DFT results

According to r2SCAN, the (110) surface of Ti2CoZn [P4/mmm] (10.6 Å film) has a density of states within about 0.2 eV of the Fermi energy of 0.791 states/eV per atom, a spin polarization around the Fermi energy of 36.26 % and a max. atomic spin moment ms of 1.541 μB. According to HSE06, Ti3Pd2 [P4/mmm] has a density of states within about 0.2 eV of the Fermi energy of 0.667 states/eV per atom, a spin polarization around the Fermi energy of 0.86 % and a max. atomic spin moment ms of 0.981 μB. According to PBEsol, the (100) surface of YbFe4Ge2 [P42/mnm] (10.6 Å film) (remark: doubtful: the average over energy may be far from the value at the Fermi level itself, and can even change the other way) has a density of states within about 0.2 eV of the Fermi energy of 1.511 states/eV per atom. According to PBEsol, Sc2BiS [R-3m] has a density of states within about 0.2 eV of the Fermi energy of 0.614 states/eV per atom, an average vF of 3.922 10⁵ m/s, an isotropic shear modulus μ (Hill approximation) of 39.09 GPa, a VRH Young's modulus of 101.5 GPa, an elastic tensor component C11 of 122.5 GPa and an elastic tensor component C12 of 48.45 GPa. According to r2SCAN, the (11-20) surface of Hf4GaSnN2 [P-6m2] (8.0 Å film) has a density of states within about 0.2 eV of the Fermi energy of 0.388 states/eV per atom. According to HSE06, the (010) surface of Y2Rh2Zn [Immm] (t_film = 8.7 Å) has a density of states within about 0.2 eV of the Fermi energy of 0.352 states/eV per atom. According to HISS, the (101) surface of V4Ru4Ni5 [I4/m] (t_film = 10.4 Å) has a density of states within about 0.2 eV of the Fermi energy of 0.491 states/eV per atom. At the r2SCAN+SOC level, the (100) surface of RhCoP [P4/nmm] (t_film = 3.5 Å) shows a density of states within about 0.2 eV of the Fermi energy of 0.538 states/eV per atom, a max. atomic spin moment ms of 1.158 μB and a maximum absolute local orbital moment of 0.055 μB. According to HSE06, a (10-11) film of Pt2PdIn4 (about 7 Å thick (on the ordered crystal's own axes), with Al for the outermost In) (remark: doubtful) has a density of states within about 0.2 eV of the Fermi energy of 0.297 states/eV per atom. At the PBEsol level, the (10-10) surface of LuRhSn [P-62m] (t_film = 13.0 Å) (remark: doubtful) shows a density of states within about 0.2 eV of the Fermi energy of 0.661 states/eV per atom. At the vdW-DF-C09 level, the (0001) surface of CoNi [R-3m] (8.0 Å film) shows a density of states within about 0.2 eV of the Fermi energy of 1.397 states/eV per atom, a spin polarization around the Fermi energy of -76.43 % and a max. atomic spin moment ms of 1.609 μB. At the r2SCAN+rVV10 level, the (11-20) surface of W2MoN3 [P-6m2] (4.3 Å film) shows a density of states within about 0.2 eV of the Fermi energy of 0.610 states/eV per atom. According to r2SCAN, the (110) surface of Sc5ZrIn4 [P4/mmm] (t_film = 9.3 Å) (remark: doubtful: the cells may differ in a second way, such as a distortion that only some of them made, so their differences needn't come from the stated change) has a density of states within about 0.2 eV of the Fermi energy of 0.768 states/eV per atom. According to PBEsol, the (101) surface of Ba2La4Sb3O2 [I4/mmm] (t_film = 9.7 Å) has a density of states within about 0.2 eV of the Fermi energy of 0.688 states/eV per atom. According to HISS, the (110) surface of Hf3Se [Cmcm] (t_film = 10.1 Å) has a density of states within about 0.2 eV of the Fermi energy of 0.613 states/eV per atom. According to r2SCAN, a (110) slab of PtAg (film thickness ~8 Å, {100}-oriented with respect to the parent cubic axes, Cu in place of the outermost Ag) has a density of states within about 0.2 eV of the Fermi energy of 0.662 states/eV per atom.